PBEsol on HSE06 geometries run on α-quartz silicon dioxide, oxygen monovacancy adjacent to an arsenic atom occupying a silicon lattice site, charge 0, spin 1/2, about C1 symmetry, nucleus: O with 1 Si at 1.62 Å and 1 As at 1.77 Å, 3.42 Å from the atom with the most spin finished: isotropic ¹⁷O hyperfine coupling a = 7.78 MHz, axial ¹⁷O hyperfine coupling b (A∥ = a + 2b) = -2.40 MHz, quadrupole coupling eQVzz/h of ¹⁷O = -6.93 MHz, net spin on the atom (in its Voronoi cell) = 0.013 electrons
HSE run on monoclinic hafnium dioxide, tantalum interstitial, charge -2, spin 1/2, about C1 symmetry, nucleus: O with 4 Hf at 2.15 to 2.27 Å and 1 Ta at 2.22 Å, 2.22 Å from the atom with the most spin (remark: this charge is never the stable one) finished: isotropic ¹⁷O hyperfine coupling a = -6.21 MHz, axial ¹⁷O hyperfine coupling b (A∥ = a + 2b) = -2.19 MHz, net spin on the atom (in its Voronoi cell) = 0.036 electrons, net s spin on the atom (in its PAW sphere) = 0.001 electrons, net p spin on the atom (in its PAW sphere) = 0.004 electrons